[DFT (r2SCAN)] amorphous InGaZnO4 of low density (4.75 g/cm³), O atom (bonded to 1 In and 2 Ga; to 1 In, 1 Ga and 1 Zn without the defect; 2.60 Å from the defect) at an O vacancy (charge +2; the missing O was bonded to 1 In, 1 Ga and 1 Zn; nearest metals Ga at 2.1 Å, In at 2.5 Å, Zn at 2.5 Å, In at 3.3 Å and Ga at 3.4 Å) (remark: such values missed their lab check; a learned potential made the glass): ¹⁷O NMR quadrupolar coupling parameter C_Q = 4.85 MHz, quadrupolar asymmetry parameter η_Q = 0.27